H2SO4-aided aqueous reaction of water with the SiO2 model cluster Si(OH)F2-OSiH3 that breaks the Si–O bond, 3 further explicit waters, etchant at 1 mol/L, its parts already together, associative path by r2SCAN-D4/SMD//B3LYP-D4 (remark: this method missed its lab check) -> effective activation Gibbs energy at 25 °C (maximum rise above the lowest preceding minimum, reactants included) 50.2 kJ/mol, log10 of the Eyring rate constant per bond (s⁻¹) at 25 °C and 1 M preassociated etchant 4.0
attack by water, facilitated by aqueous H2PO4⁻, that cleaves the Si–N linkage of a Si(NH2)2(OH)-NHSiH3 cluster representing silicon nitride, 3 further explicit waters, etchant at 1 mol/L, associative path by r2SCAN-D4/SMD//B3LYP-D4 (remark: this method missed its lab check; probably overstates the barrier, as another protonated group would leave first; ωB97M-V's Si-N barriers are far below those from measured etch rates) -> effective activation Gibbs energy at 25 °C (maximum rise above the lowest preceding minimum, reactants included) 44.8 kJ/mol, decadic logarithm of the Eyring–Polanyi rate per bond in s⁻¹ at 25 °C with etchant at 1 mol dm⁻³ 4.9
the aqueous cleavage of the Hf-O bond of Hf(OH)3-OY(OH)2(H2O) (a cluster model of doped or mixed HfO2) by HF with H3O⁺, 3 further explicit waters, etchant at 1 mol/L, its parts already together, a path on which the metal first binds the new group by LC-ωPBE-D3(BJ)/SMD//B3LYP-D4 (remark: this method missed its lab check; the metal has fewer neighbors than in many solids, so may react far more easily than its film; the metal may hold too few waters; ωB97M-V's barriers on metals are below measured ones; forms with a further bridge, which can be much lower, were left out) -> effective activation Gibbs energy at 25 °C (maximum rise above the lowest preceding minimum, reactants included) 43.3 kJ/mol, log10 of the Eyring rate constant per bond (s⁻¹) at 25 °C and 1 M preassociated etchant 5.2
hydrolysis of the Y–O bond in the Y2O3 cluster model Y(OH)2(H2O)-OY(OH)2(H2O) by H2O in aqueous solution, 3 further explicit waters, in pure water, hydrolysis by r2SCAN-D4/SMD//B3LYP-D4 (remark: this method missed its lab check; rough, as its top isn't a saddle; the metal has fewer neighbors than in many solids, so may react far more easily than its film; the metal may hold too few waters; ωB97M-V's barriers on metals are below measured ones; forms with a further bridge, which can be much lower, were left out) -> effective activation Gibbs energy at 25 °C (maximum rise above the lowest preceding minimum, reactants included) 33.2 kJ/mol, log10(k_Eyring/s⁻¹) per bond at 25 °C in pure water 7.0
F⁻-induced Si–O bond scission in the SiO2 model cluster SiF3-OSi(OH)F2 in water, 3 further explicit waters, etchant at 1 mol/L, associative path by ωB97M-V/C-PCM//B3LYP-D4 (remark: this method missed its lab check) -> effective activation Gibbs energy at 25 °C (maximum rise above the lowest preceding minimum, reactants included) 44.4 kJ/mol, decadic logarithm of the Eyring–Polanyi rate per bond in s⁻¹ at 25 °C with etchant at 1 mol dm⁻³ 5.0
the aqueous cleavage of the Si-Si bond of SiH2(OH)-Si(SiH3)(GeH3)2 (a cluster model of SiGe) by water, 3 further explicit waters, in pure water, a second alternative to the lowest path found, associative path by r2SCAN-D4/SMD//B3LYP-D4 (remark: this method missed its lab check; the vibrations don't confirm a saddle) -> effective activation Gibbs energy at 25 °C (maximum rise above the lowest preceding minimum, reactants included) 78.1 kJ/mol
hydrolysis of the Ge–Si bond in the SiGe cluster model GeH3-SiH3 by H2O in aqueous solution, 3 further explicit waters, in pure water, an alternative to the lowest path found, direct path with no adduct by DLPNO-CCSD(T)/CBS//B3LYP-D4 plus ωB97M-V/SMD solvation (remark: this method missed its lab check; ωB97M-V's barriers for Ge and SiGe are far above those from measured etch rates) -> effective activation Gibbs energy at 25 °C (maximum rise above the lowest preceding minimum, reactants included) 215.4 kJ/mol
Si-C hydrolysis step in acidic wet etching of low-k OSG (modeled by the Si(CH3)3-CH3 cluster) with aqueous H3O⁺, 3 further explicit waters, etchant at 1 mol/L, an alternative to the lowest path found, direct path with no adduct by ωB97M-V/SMD//B3LYP-D4 (remark: this method missed its lab check; probably too high, as the hydronium must stay beside the bond) -> effective activation Gibbs energy at 25 °C (maximum rise above the lowest preceding minimum, reactants included) 162.3 kJ/mol